amorphous Al2O3 surface at a coverage of 7.2 OH per nm², surface O atom (bonded to H and Al, and to B of the adsorbate; 0.6 Å below the adsorbate-free surface's top heavy atom) beside intact adsorbed BMe3, coverage 0.90 × 10¹⁴ cm⁻² by PBEsol ΔSCF on r²SCAN+rVV10 geometries (remark: its lab check passed, but had no case like this; one small patch, and a learned potential made the glass; the surface is metastable, as it has a lower form) => O 1s XPS binding energy referred to the vacuum level of the surface before adsorption and calibrated to a single measured peak 537.36 eV, O 1s chemical shift referenced to the substrate's own O 1s line 1.32 eV
aqueous cleavage of the Si-O bond of Si(OH)2-O in the ring Si(OH)2O(Si(OH)2O)2 (a cluster model of strained SiO2) by F⁻, microsolvated by 3 extra waters, 1 mol/L etchant, associative route by r²SCAN-D4/SMD//B3LYP-D4 (remark: this method missed its lab check) => G(reactant complex) − G(separated reactants) at 25 °C -23.9 kJ/mol, ΔG_TS1 relative to the sum of the isolated reactants (Si–F bond making, T = 25 °C) 19.5 kJ/mol, ΔG(separated reactants → intermediate adduct) at 25 °C -2.2 kJ/mol, Gibbs free energy change ΔG on going from the separated reactants to the second TS (Si–O scission) at 25 °C 29.3 kJ/mol, ΔG of the product complex vs. separated reactants (25 °C) -2.9 kJ/mol
reactant complex of the gas-phase reaction Al(CH3CH(CH3)O)(CH3)2 + SiH(NH2)3 → AlH(CH3CH(CH3)O)(CH3) + Si(CH3)(NH2)3, singlet; second reactant: a molecular model of a hydride on nitride; surface modeled: silicon nitride by PBE0-D3(BJ)//ωB97X-D3(BJ) (remark: not checked against measurements) => enthalpy relative to the separated reactants at 298 K -111.3 kJ/mol
aqueous Si(OSiH3)3-OH, before any attack on the bond shown by the dash by B3LYP-D4/C-PCM => distance between the central Si and the leaving O 1.630 Å
AlN (aluminium nitride), carbon in an interstitial position, total magnetic moment 0 μB for q = +2 and 1 μB for q = +1, metastable configuration at q = +2 by r²SCAN (remark: other motions may carry the capture; the carrier changes its orbital on the way; one vibration describes it poorly; such barriers missed their lab check, and real ones can be far lower) => Marcus electron-capture barrier, q = +2 0.87 eV
reaction W(cyclo[CCHCHCHCHCH])* → W* + cyclo[CCHCHCHCHCH]* on Si-terminated tetragonal WSi2(112) by harmonic transition-state theory on RPBE//rev-vdW-DF2 (remark: only an estimate, as no saddle converged) => decadic logarithm of the forward rate coefficient in s⁻¹ at 200 °C -1.9, decadic logarithm of the forward rate coefficient in s⁻¹ at 300 °C 0.9, decadic logarithm of the forward rate coefficient in s⁻¹ at 400 °C 2.8, 300 °C reverse rate constant per site at unit coverages, log10(k/s⁻¹) 9.4
Si (elemental silicon), aluminum-nickel pair (Al_Si–Ni_i), charge 0, spin 1/2, about Cs symmetry, nucleus: Si with 4 Si at 2.34 to 2.36 Å, 4.51 Å from the atom with the most spin, mean of 2 alike by DD-PBE0 on HSE06 geometries (remark: the isotropic part lacks core polarization) => Si-29 contact hyperfine constant -12.7 MHz, ²⁹Si anisotropic HFCC A_aniso (A∥ = A_iso + 2A_aniso) -3.44 MHz
O interstitial in amorphous InGaZnO4, at a site where it rests at charge 0 as a peroxide ion, with O bonded to Ga at 1.96 Å, Zn at 2.07 Å, In at 2.38 Å, and O bonded to Ga at 2.05 Å, Ga at 2.12 Å, In at 2.38 Å by HISS (remark: a learned potential made the glass; not checked against measurements, and a related check on crystals missed; a single hole may be bound too weakly; one site in one model; includes a lasting rearrangement of the glass) => correlation energy U -1.04 eV
the reaction 17 CuAl2(s) + Cu(acac)2(g) → 4/3 Al2O3(s) + 10/3 Al4C3(s) + 18 CuAl(s) + 7 H2(g), acac: acetylacetonate by optB88-vdW//rev-vdW-DF2 (remark: this method missed its lab check, putting depositions too far uphill) => ΔE_rxn (electronic) -19.95 eV, reaction free energy ΔG(T = 200 °C, p_i = 1 bar for each gas) -23.18 eV, reaction free energy ΔG(T = 300 °C, p_i = 1 bar for each gas) -23.49 eV, reaction free energy ΔG(T = 400 °C, p_i = 1 bar for each gas) -23.81 eV
decomposition of surface-bound cyclo[CH(SiI2)CHCHCHCH] to surface cyclopentadienyl and surface SiI2 on NiSi(111) terminated by both Ni and Si by r²SCAN+rVV10//rev-vdW-DF2 (remark: not checked against measurements; the surface itself rearranges; a bond is so stretched that an adsorbate may be little more than its pieces) => reaction energy relative to isolated adsorbed species, without coadsorbate interactions -0.63 eV
otherwise H-covered Ge(110), reaction P(SiH3)3(g) → P(SiH3)2* + SiH3* (dissociative adsorption) at two bonded surface atoms (bare Ge and bare Ge), 1.36 nm² cell by r²SCAN+rVV10 (remark: not checked against measurements) => energy of adsorption before reaction, with negative values for bound states -0.95 eV, reaction energy with the separated reactants as the zero of energy, to the product -1.56 eV
CeO2 (ceric oxide) (Fm-3m), CaF2 prototype, tensile axis ∥ [111], all other σ_ij = 0 by r²SCAN => d(Ce–O) of the most stretched bond at tensile strain ε = 0% 2.356 Å, d(Ce–O) of the most stretched bond at tensile strain ε = 1% 2.378 Å, d(Ce–O) of the most stretched bond at tensile strain ε = 2.5% 2.412 Å, d(Ce–O) of the most stretched bond at tensile strain ε = 5% 2.472 Å, d(Ce–O) of the most stretched bond at tensile strain ε = 7.5% 2.535 Å, d(Ce–O) of the most stretched bond at tensile strain ε = 10% 2.601 Å
amorphous phase of In-Ga-Zn-O with 2:2:1 cation stoichiometry, O atom (bonded to 2 In and 1 Ga; 3.84 Å from the defect) at interstitial H (charge -1; as a hydroxyl; nearest metals Ga at 2.4 Å, Zn at 2.4 Å, Ga at 2.6 Å, In at 2.8 Å and Zn at 2.9 Å) by LAK on r²SCAN geometries (remark: such values missed their lab check; a learned potential made the glass; it may ionize in a larger cell; metals trap two of the electrons, and in HSE06 such forms are almost never as stable as charge +1) => C_Q(¹⁷O) 5.04 MHz
β-Si3N4(0001) with NH2 and NH coverages of 6.0 and 6.0 nm⁻², band of the N-H stretch of hydrogen-bonded NH2 bonded to two Si (the lower in wavenumber of 2 such; one mode per cell) at the reacting site before the step N-MoCl4* + NH3 → N-MoCl3(NH2)* + HCl (earlier: MoCl5 binds at N-H and loses Cl as HCl; one surface proton had also moved), slab model with a cell area of 1.5 nm² by r²SCAN+rVV10 => mean bond length ⟨r⟩ of the stretching bonds 1.051 Å, bond-parallel Cartesian force constant k_∥ between the two bonded atoms 28.1 eV/Å², H-bond length d(H···N) 1.95 Å
the reaction Ta(CH3)3Cl* → Ta(CH3)3* + Cl* on Al-terminated Al3Ta(110) by r²SCAN+rVV10//rev-vdW-DF2 (remark: this method puts whole depositions too far uphill) => reaction energy relative to isolated adsorbed species, without coadsorbate interactions 0.39 eV
gas-phase dissociative ionization e⁻ + AcOtBu → (CH3)3COC(O)CH2 + H⁺ + 2 e⁻, parent molecule: tert-butyl acetate by ωB97M-V//ωB97X-D3(BJ) => thermochemical threshold E_th(0 K) 17.64 eV